Compound & Symmetry & Case & Functional & Work function [eV] \\
\hline
InLa$_4$Te$_3$ & I4/mmm & (100) facet, d$_{slab}$ = 16.0 Å & r²SCAN+SOC & 3.05 \\
PtTa & P4/mmm & (101) facet, d$_{slab}$ = 4.6 Å & PBEsol & 4.86 \\